Calculated properties

An oxygen divacancy (VO–VO) in m-ZrO2 (charge -1, spin 1/2, on the O site with 4 Zr at a mean 2.21 Å and the O site with 4 Zr at a mean 2.21 Å, about Ci symmetry, nucleus: Zr with 6 O at 2.05 to 2.26 Å, 3.46 Å from the atom with the most spin, mean of 2 alike) was studied in PBEsol on HSE06 geometries (remark: hardly checked against measurements for such a metal; the orbital term is left out, and may be large; the isotropic part lacks core polarization), where its ⁹¹Zr anisotropic hyperfine coupling constant b (A∥ = a + 2b) equals -1.70 MHz.